crystal  symmetry  theory  result
C<sub>10</sub>H<sub>8</sub>N<sub>2</sub>O<sub>8</sub>Se<sub>2</sub>V<sub>2</sub>  P-1  r²SCAN+rVV10  m<sub>h</sub>* (DOS) 11 mₑ; effective valence band density of states (300 K) 8.8e+20 cm⁻³; VB1–VB2 splitting in the spin channel of the VBM 0.00 eV
AsTe  C2  r²SCAN+rVV10  m<sub>h</sub>* (DOS) 1.1 mₑ; effective valence band density of states (300 K) 2.7e+19 cm⁻³; energy separation between the two highest valence bands 0.26 eV
IrTl<sub>2</sub>I<sub>2</sub>Br<sub>4</sub>  C2/m  r²SCAN+rVV10  m<sub>h</sub>* (DOS) 2.8 mₑ; effective valence band density of states (300 K) 1.2e+20 cm⁻³; VB1–VB2 splitting in the spin channel of the VBM 0.00 eV
C<sub>5</sub>H<sub>3</sub>CoN<sub>8</sub>NaO<sub>2</sub>  C2/c  r²SCAN+rVV10  m<sub>h</sub>* (DOS) 8.1 mₑ; effective valence band density of states (300 K) 5.8e+20 cm⁻³; VB1–VB2 splitting in the spin channel of the VBM 0.17 eV
MnGeCl<sub>4</sub>  C2/m  r²SCAN+U+rVV10  m<sub>h</sub>* (DOS) 3.2 mₑ; effective valence band density of states (300 K) 1.4e+20 cm⁻³; VB1–VB2 splitting in the spin channel of the VBM 0.03 eV
TlLiHPO<sub>3</sub>  C2  r²SCAN+rVV10  m<sub>h</sub>* (DOS) 6.8 mₑ; effective valence band density of states (300 K) 4.4e+20 cm⁻³; energy separation between the two highest valence bands 0.11 eV
C<sub>8</sub>H<sub>16</sub>B<sub>2</sub>CaN<sub>4</sub>  Ccce  r²SCAN+rVV10  m<sub>h</sub>* (DOS) 3.0 mₑ; effective valence band density of states (300 K) 1.3e+20 cm⁻³; energy separation between the two highest valence bands 0.02 eV
C<sub>10</sub>H<sub>8</sub>CoN<sub>6</sub>O<sub>4</sub>S<sub>2</sub>  P-1  r²SCAN+rVV10  m<sub>h</sub>* (DOS) 4.8 mₑ; effective valence band density of states (300 K) 2.6e+20 cm⁻³; VB1–VB2 splitting in the spin channel of the VBM 0.19 eV
Pd2AuF11  Ibam  r²SCAN+rVV10  m<sub>h</sub>* (DOS) 9.5 mₑ; effective valence band density of states (300 K) 7.3e+20 cm⁻³; energy separation between the two highest valence bands 0.00 eV
C<sub>7</sub>H<sub>7</sub>NO<sub>6</sub>Sr  P-1  r²SCAN+rVV10  m<sub>h</sub>* (DOS) 7.3 mₑ; effective valence band density of states (300 K) 5e+20 cm⁻³; energy separation between the two highest valence bands 0.00 eV
OsKOBr<sub>4</sub>  C2/m  r²SCAN+rVV10  m<sub>h</sub>* (DOS) 2.3 mₑ; effective valence band density of states (300 K) 8.8e+19 cm⁻³; VB1–VB2 splitting in the spin channel of the VBM 0.08 eV
PuSn2F8  C2/m  r²SCAN+rVV10  m<sub>h</sub>* (DOS) 1.3 mₑ; effective valence band density of states (300 K) 3.6e+19 cm⁻³; VB1–VB2 splitting in the spin channel of the VBM 0.61 eV; energy distance to the opposite-spin VBM 0.10 eV